Simulation summary

crystal  system  method  remark  result
anatase TiO$_{2}$ with zinc replacing 1 of the titanium atoms and 1 zinc interstitial in every 16 formula units  lowest arrangement found, stress-free, space group Pm  DFT (PBEsol)  not checked against measurements; functionals give different space groups  theoretical E$_{gap}$ 1.89 eV
monolayer MgCl$_{2}$ on monolayer PtSe$_{2}$ (parallel, AbC AbC stacking)  sites lettered from the bottom, anions in capitals, strained to a common lattice  rev-vdW-DF2  not checked against measurements  theoretical E$_{gap}$ 1.28 eV
polar Pca2₁ HfO$_{2}$ containing La on 12.5% of cation sites together with compensating O-site vacancies on 3.12% of O sites  (111) film at 0% biaxial strain, one quasi-random Hf28La4O62 cell, lowest unconstrained path found for polarization reversal in 32 formula units  HSE06 on r2SCAN+rVV10 geometries  -  theoretical E$_{gap}$ (at the transition state) 5.30 eV
polar orthorhombic (Pca21) Hf0.5Zr0.5O2 with Si on 3.12% of the cation sites and uncompensated vacancies on 3.12% of the O sites  stress-free, one quasi-random Zr16Hf15SiO62 cell, uniform polarization reversal with oxygen crossing the cation planes, through Pbcm  HSE06 on r2SCAN+rVV10 geometries  -  theoretical E$_{gap}$ (at the transition state) 2.57 eV
polar orthorhombic (Pca21) ZrO2 with La on 6.25% of the cation sites and W on 3.12% of the cation sites  stress-free, one quasi-random Zr29La2WO64 cell, uniform polarization reversal with oxygen crossing the cation planes, through Pbcm  HSE06 on r2SCAN+rVV10 geometries  -  theoretical E$_{gap}$ (at the transition state) 3.93 eV
P42/nmc tetragonal Hf$_{0.5}$Zr$_{0.5}$O$_{2}$ containing 6.25% calcium and 12.5% tantalum on the metal sites  stress-free, one quasi-random Hf13Zr13Ta4Ca2O64 cell  hybrid DFT (HSE06)  not checked against measurements; the tetragonal cell is distorted, and is tetragonal only on average  theoretical E$_{gap}$ (counting any defect levels) 5.57 eV
polar Pca2₁ Hf$_{0.5}$Zr$_{0.5}$O$_{2}$ containing Gd on 6.25% of cation sites together with compensating O-site vacancies on 1.56% of O sites  (001) film at +2% biaxial strain, one quasi-random Hf15Zr15Gd2O63 cell, uniform polarization reversal with the polar and spacer layers swapping roles  HSE06 on r2SCAN+rVV10 geometries  4f levels left out  theoretical E$_{gap}$ (at the transition state) 4.87 eV
La-doped antipolar orthorhombic Pbca ZrO$_{2}$ with 6.25% La on the cation sites and 1.56% charge-compensating O vacancies on the O sites  clamped to the polar phase's (001) plane at 0% biaxial strain, in its own lowest orientation, one quasi-random Zr30La2O63 cell  DFT (r2SCAN)  not checked against measurements  theoretical E$_{gap}$ (counting any defect levels) 4.00 eV